Computed values

Task: estimate the optB88-vdW//r²SCAN+rVV10 result for GaCl3 adsorbed on bare TiN(100) slab (1.16 nm² periodic slab model) (remark: not checked against measurements; the adsorbed molecule has a nearly broken bond).
Answer: molecular adsorption energy (negative if bound) -3.56 eV

Task: estimate the ωB97M-V//r²SCAN+rVV10 result for bis(acetylacetonato)dioxomolybdenum adsorbed on β-Si₃N₄(0001) slab carrying 6.0 OH and 6.0 NH surface groups per nm² (1.50 nm² periodic slab model) (remark: not checked against measurements; the slab has a lower form).
Answer: molecular adsorption energy (negative if bound) -1.38 eV

Q: What does r²SCAN+rVV10 give for tetrakis(dimethylamido)hafnium adsorbed on a full inhibitor layer of pyridine (bound by pyridine → C5H4N* + H*; 3.8 per nm²), less one molecule per cell, on clean C54-TiSi₂(001) surface (1.57 nm² periodic slab model) (remark: not checked against measurements; the slab has a lower form)?
A: The molecular adsorption energy (negative if bound) is -0.95 eV.

Q: What does optB88-vdW//r²SCAN+rVV10 give for bis(ethylcyclopentadienyl)ruthenium adsorbed on a full inhibitor layer of butylphosphonic acid (bound by BuPO3H2 + OH* → PC4H10O3* + H2O; 4.5 per nm²) on hydroxylated monoclinic ZrO2(-111), with 4.5 bridging OH per nm² (1.33 nm² cell) (remark: not checked against measurements; the reference layer relaxed to a lower form)?
A: The molecular adsorption energy (negative if bound) is -1.09 eV.

Q: What does rev-vdW-DF2//r²SCAN+rVV10 give for RuO4 adsorbed on a full inhibitor layer of butylphosphonic acid (bound by BuPO3H2 → PC4H10O3* + ½ H2; 5.7 per nm²) on Ru (0001), bare (1.57 nm² periodic slab model) (remark: not checked against measurements; the adsorbed precursor is ionized, so this holds only at about one per cell; the reference layer relaxed to a lower form)?
A: The molecular adsorption energy (negative if bound) is -1.00 eV.

Q: What does optB88-vdW//r²SCAN+rVV10 give for tricarbonyl(cycloheptatriene)molybdenum adsorbed on a full inhibitor layer of acetylacetone (enol) (bound by Hacac → C5H7O2* + ½ H2; 2.7 per nm²), less one molecule per cell, on bare W(110) (1.48 nm² cell) (remark: not checked against measurements)?
A: The molecular adsorption energy (negative if bound) is -3.34 eV.

Q: What does ωB97M-V//r²SCAN+rVV10 give for methanethiol adsorbed on model SiOCH: methylated a-SiO₂, 2.8 Si-CH₃ nm⁻², 1.4 OH nm⁻² (1.45 nm² periodic slab model) (remark: not checked against measurements; one patch of a glass that a learned potential made; the slab may have a lower form)?
A: The molecular adsorption energy (negative if bound) is -0.54 eV.

Q: What does r²SCAN+rVV10 give for bis(ethylbenzene)molybdenum adsorbed on AlN(0001) with 75% of the surface Al atoms bearing NH₂ and 25% bearing NH₃ (1.00 nm² periodic slab model) (remark: not checked against measurements; a structure isn't fully relaxed; the polar slab has an unscreened field)?
A: The molecular adsorption energy (negative if bound) is -0.91 eV.

Q: What does optB88-vdW//r²SCAN+rVV10 give for tetrakis(dimethylamido)hafnium adsorbed on a full inhibitor layer of ethanol (bound by EtOH + OH* → C2H5O* + H2O; 5.9 per nm²) on a-HfO₂ with an OH site density of 6.7 sites/nm² (1.19 nm² periodic slab model) (remark: not checked against measurements; one patch of a glass that a learned potential made)?
A: The molecular adsorption energy (negative if bound) is -1.09 eV.

Q: What does r²SCAN+rVV10 give for (dimethylamino)trimethylsilane adsorbed on disordered RuO₂ layer on Ru(0001), with 3.8 OH per nm² (a model of ruthenium's native oxide) (1.57 nm² periodic slab model) (remark: not checked against measurements; includes a change of the surface's moments; includes a rearrangement of the surface; one patch of a glass that a learned potential made)?
A: The molecular adsorption energy (negative if bound) is -1.60 eV.

Q: What does optB88-vdW//r²SCAN+rVV10 give for Mo(CO)6 adsorbed on a full inhibitor layer of butylphosphonic acid (bound by BuPO3H2 + OH* → PC4H10O3* + H2O; 5.4 per nm²), less one molecule per cell, on a-Al₂O₃ with an OH site density of 7.2 sites/nm² (1.11 nm² periodic slab model) (remark: not checked against measurements; one patch of a glass that a learned potential made; the reference layer relaxed to a lower form; the slab has a lower form)?
A: The molecular adsorption energy (negative if bound) is -0.83 eV.

Q: What does r²SCAN+rVV10 give for tetrakis(dimethylamido)hafnium adsorbed on a full inhibitor layer of HCOOH (bound by HCOOH → CHO2* + ½ H2; 6.7 per nm²), less one molecule per cell, on Cu (111), bare (1.48 nm² periodic slab model) (remark: not checked against measurements; the inhibitors move aside, over an unknown barrier)?
A: The molecular adsorption energy (negative if bound) is -1.44 eV.

Q: What does RPBE//r²SCAN+rVV10 give for trimethoxy(propyl)silane adsorbed on Mo (110), bare (1.12 nm² periodic slab model) (remark: not checked against measurements; the adsorbed molecule has a nearly broken bond)?
A: The molecular adsorption energy (negative if bound) is 0.34 eV.